Formula, Space group, Method, Result
ZnGaAlF₆, P312, r²SCAN+SOC, valence-band spin splitting 1 meV; conduction band spin-splitting energy 0.00 meV
C₇H₁₀O₅, P1, r²SCAN+SOC, valence-band spin splitting 0.00 meV; conduction band spin-splitting energy 0.00 meV
CaSc₂Te₄, Imma, r²SCAN+SOC, valence-band spin splitting 0.00 meV; valence-band linear Rashba/Dresselhaus spin-splitting coefficient 0.00 eV Å; conduction band spin-splitting energy 0.00 meV; conduction-band spin-splitting constant α 0.00 eV Å
Li2HgSI2, Cmc21, r²SCAN+SOC, valence-band spin splitting 16 meV; valence-band linear Rashba/Dresselhaus spin-splitting coefficient 0.28 eV Å; conduction band spin-splitting energy 0.00 meV
LaBO3, P-1, r²SCAN+SOC, valence-band spin splitting 0.00 meV; valence-band linear Rashba/Dresselhaus spin-splitting coefficient 0.00 eV Å; conduction band spin-splitting energy 0.00 meV; conduction-band spin-splitting constant α 0.00 eV Å
(N2H6)2(N2H5)2(P6O18), P-1, r²SCAN+SOC, valence-band spin splitting 0.00 meV; valence-band linear Rashba/Dresselhaus spin-splitting coefficient 0.00 eV Å; conduction band spin-splitting energy 0.00 meV; conduction-band spin-splitting constant α 0.00 eV Å
calcium hexafluoroarsenate, P4̄m2, r²SCAN+SOC, valence-band spin splitting 0.00 meV; conduction band spin-splitting energy 0.00 meV
Ra₂PbSe₃, Immm, r²SCAN+SOC, valence-band spin splitting 0.00 meV; valence-band linear Rashba/Dresselhaus spin-splitting coefficient 0.00 eV Å; conduction band spin-splitting energy 0.00 meV; conduction-band spin-splitting constant α 0.00 eV Å
AgGeF₅, C2/c, r²SCAN+SOC, valence-band spin splitting 0.00 meV; valence-band linear Rashba/Dresselhaus spin-splitting coefficient 0.00 eV Å; conduction band spin-splitting energy 0.00 meV; conduction-band spin-splitting constant α 0.00 eV Å
Ge₃Te₂Se, Pmmn, r²SCAN+SOC, valence-band spin splitting 0.00 meV; valence-band linear Rashba/Dresselhaus spin-splitting coefficient 0.00 eV Å; conduction band spin-splitting energy 0.00 meV; conduction-band spin-splitting constant α 0.00 eV Å
C₁₁H₁₆NO₅P, P2₁, r²SCAN+SOC, valence-band spin splitting 0.00 meV; conduction band spin-splitting energy 0.00 meV
KLiLa₂Br₈, P2/m, r²SCAN+SOC, valence-band spin splitting 0.00 meV; valence-band linear Rashba/Dresselhaus spin-splitting coefficient 0.00 eV Å; conduction band spin-splitting energy 0.00 meV; conduction-band spin-splitting constant α 0.00 eV Å